Calculated properties

compound; symmetry; system; theory; remark; result
ordered Hf0.5Zr0.5O2; #7; C-Al pair (C_O–Al_Zr), polar orthorhombic phase, Hf and Zr in alternate (001) planes, charge 0, spin 1/2, on the O site with 1 Hf and 2 Zr at a mean 2.11 Å, about C1 symmetry, nucleus: O with 1 C at 1.48 Å, 1 Zr at 2.11 Å and 2 Hf at 2.21 to 2.84 Å, 1.48 Å from the atom with the most spin; r²SCAN on HSE06 geometries; in a test radical the isotropic part was over 25% off the all-electron value; "¹⁷O Fermi contact term -16.7 MHz; axial component of the ¹⁷O hyperfine tensor, (A∥ − A_iso)/2 -9.86 MHz"
cubic yttrium(III) oxide; #206; Cu-for-Y substitution (Cu_Y), charge -1, spin 1/2, on the Y site with 6 O at a mean 2.28 Å, about C1 symmetry, nucleus: O with 1 Cu at 2.13 Å and 3 Y at 2.24 to 2.34 Å, 2.13 Å from the atom with the most spin; DD-PBE0 on HSE06 geometries; -; "¹⁷O Fermi contact term -33.8 MHz; axial component of the ¹⁷O hyperfine tensor, (A∥ − A_iso)/2 -12.9 MHz; ¹⁷O quadrupole coupling constant -2.49 MHz; spin density integrated over the atom's Voronoi cell 0.074 electrons"
rutile germanium oxide; -; Ga-Al pair (Ga_Ge–Al_Ge), charge 0, spin 1, about Cs symmetry, nucleus: O with 2 Ge at 1.97 to 2.01 Å and 1 Ga at 2.06 Å, 3.0 Å from the atom with the most spin; PBEsol on HSE06 geometries; not a gapped ground state in this method; "¹⁷O Fermi contact term -8.12 MHz; axial component of the ¹⁷O hyperfine tensor, (A∥ − A_iso)/2 -30.2 MHz; ¹⁷O quadrupole coupling constant -1.50 MHz; spin density integrated over the atom's Voronoi cell 0.407 electrons"
monoclinic zirconium oxide; #14; Ag-for-Zr substitution (Ag_Zr), charge 0, spin 1/2, about C1 symmetry, nucleus: O with 1 Ag at 1.98 Å and 2 Zr at 2.10 to 2.15 Å, 2.77 Å from the atom with the most spin; DD-PBE0 on HSE06 geometries; a lower, rearranged state exists; "¹⁷O Fermi contact term -6.30 MHz; axial component of the ¹⁷O hyperfine tensor, (A∥ − A_iso)/2 -3.96 MHz; ¹⁷O quadrupole coupling constant -7.01 MHz; spin density integrated over the atom's Voronoi cell 0.022 electrons"
rutile tin(IV) oxide; #136; Ta-Ga pair (Ta_Sn–Ga_Sn), charge +1, spin 1/2, about Cs symmetry, nucleus: O with 1 Ga at 2.16 Å and 2 Sn at 2.19 to 2.21 Å, with the most spin; PBEsol on HSE06 geometries; -; "¹⁷O Fermi contact term -17.8 MHz; axial component of the ¹⁷O hyperfine tensor, (A∥ − A_iso)/2 -66.1 MHz; ¹⁷O quadrupole coupling constant -2.90 MHz; spin density integrated over the atom's Voronoi cell 0.464 electrons"
magnesium monoxide (MgO); #225; B-B pair (B_Mg–B_Mg), charge +1, spin 1/2, about C2 symmetry, nucleus: O with 1 B at 1.43 Å and 4 Mg at 2.01 to 2.41 Å, 1.43 Å from the atom with the most spin, mean of 2 alike; HSE06; this charge is never the stable one; "¹⁷O Fermi contact term -22.9 MHz; axial component of the ¹⁷O hyperfine tensor, (A∥ − A_iso)/2 -11.7 MHz; ¹⁷O quadrupole coupling constant -4.69 MHz; EFG asymmetry parameter η 0.51; spin density integrated over the atom's Voronoi cell 0.065 electrons; PAW-sphere s spin population of the atom 0.003 electrons"
bixbyite In2O3; Ia-3; Mg on In's site next to N on O's site, charge +1, spin 1/2, on the In site with 6 O at a mean 2.19 Å, about C1 symmetry, nucleus: O with 1 Mg at 2.03 Å and 3 In at 2.13 to 2.23 Å, 3.16 Å from the atom with the most spin; DD-PBE0 on HSE06 geometries; -; "¹⁷O Fermi contact term -6.26 MHz; axial component of the ¹⁷O hyperfine tensor, (A∥ − A_iso)/2 -3.41 MHz; ¹⁷O quadrupole coupling constant 3.43 MHz; spin density integrated over the atom's Voronoi cell 0.020 electrons"
alpha-Al2O3; R-3c; Os on Al's site, charge +3, spin 1, about C1 symmetry, nucleus: O with 1 Os at 1.83 Å and 3 Al at 1.93 to 2.17 Å, 1.83 Å from the atom with the most spin; DD-PBE0 on HSE06 geometries; -; "¹⁷O Fermi contact term -2.81 MHz; axial component of the ¹⁷O hyperfine tensor, (A∥ − A_iso)/2 -9.28 MHz; spin density integrated over the atom's Voronoi cell 0.085 electrons"
m-hafnium dioxide; -; vacancy-Ca pair (Vac_O–Ca_Hf), charge +1, spin 1/2, on the O site with 3 Hf at a mean 2.08 Å, about C1 symmetry, nucleus: O with 2 Hf at 2.12 to 2.23 Å and 1 Ca at 2.26 Å, with the most spin; HSE06; this charge is never the stable one; "¹⁷O Fermi contact term -44.9 MHz; axial component of the ¹⁷O hyperfine tensor, (A∥ − A_iso)/2 -123 MHz; ¹⁷O quadrupole coupling constant -14.5 MHz; EFG asymmetry parameter η 0.07; spin density integrated over the atom's Voronoi cell 0.826 electrons; PAW-sphere s spin population of the atom 0.012 electrons"
tetragonal SrTiO3; I4/mcm; Os on Ti's site, charge -1, spin 1/2, about C4h symmetry, nucleus: O with 1 Ti at 1.90 Å, 1 Os at 1.99 Å and 2 Sr at 2.70 Å, 1.99 Å from the atom with the most spin, mean of 4 alike; DD-PBE0 on HSE06 geometries; some of the distortion may be the host's own; "¹⁷O Fermi contact term -0.66 MHz; axial component of the ¹⁷O hyperfine tensor, (A∥ − A_iso)/2 -6.98 MHz; ¹⁷O quadrupole coupling constant -3.08 MHz; spin density integrated over the atom's Voronoi cell 0.060 electrons"
anatase titanium(IV) oxide; -; Bi-for-Ti substitution (Bi_Ti), charge 0, spin 1/2, about D2d symmetry, nucleus: O with 3 Ti at 1.93 to 1.95 Å, 4.83 Å from the atom with the most spin, mean of 4 alike; r²SCAN on HSE06 geometries; "this charge is never the stable one; in a test radical the isotropic part was over 25% off the all-electron value"; "¹⁷O Fermi contact term -1.55 MHz; axial component of the ¹⁷O hyperfine tensor, (A∥ − A_iso)/2 -1.30 MHz"
beta-gallia; -; S-for-O substitution (S_O), charge +1, spin 1/2, on the O site with 3 Ga at a mean 1.91 Å, about C1 symmetry, nucleus: O with 4 Ga at 1.89 to 2.12 Å, 2.92 Å from the atom with the most spin; DD-PBE0 on HSE06 geometries; this charge is never the stable one; "¹⁷O Fermi contact term -11.9 MHz; axial component of the ¹⁷O hyperfine tensor, (A∥ − A_iso)/2 -4.52 MHz; ¹⁷O quadrupole coupling constant -2.09 MHz; spin density integrated over the atom's Voronoi cell 0.026 electrons"
wurtzite zinc monoxide; #186; vacancy-Na pair (Vac_O–Na_Zn), charge 0, spin 1/2, about Cs symmetry, nucleus: O with 4 Zn at 1.93 to 2.01 Å, 3.24 Å from the atom with the most spin, mean of 2 alike; r²SCAN on HSE06 geometries; "this charge is never the stable one; in a test radical the isotropic part was over 25% off the all-electron value"; "¹⁷O Fermi contact term -21.8 MHz; axial component of the ¹⁷O hyperfine tensor, (A∥ − A_iso)/2 -4.82 MHz"
sinoite (disilicon dinitride oxide); -; O-N pair (O_N–N_O), charge -1, spin 1/2, about C1 symmetry, nucleus: O with 2 Si at 1.62 Å, 3.5 Å from the atom with the most spin; r²SCAN on HSE06 geometries; "this charge is never the stable one; in a test radical the isotropic part was over 25% off the all-electron value"; "¹⁷O Fermi contact term -9.51 MHz; axial component of the ¹⁷O hyperfine tensor, (A∥ − A_iso)/2 -1.65 MHz"
α-quartz silicon(IV) oxide; -; P-Ga pair (P_Si–Ga_Si), charge +1, spin 1/2, about C1 symmetry, nucleus: O with 1 Si at 1.69 Å and 1 Ga at 1.92 Å, with the most spin; DD-PBE0 on HSE06 geometries; HSE06, which gave the structure, may spread the hole too far; "¹⁷O Fermi contact term -66.8 MHz; axial component of the ¹⁷O hyperfine tensor, (A∥ − A_iso)/2 -136 MHz; ¹⁷O quadrupole coupling constant -14.7 MHz; spin density integrated over the atom's Voronoi cell 0.912 electrons"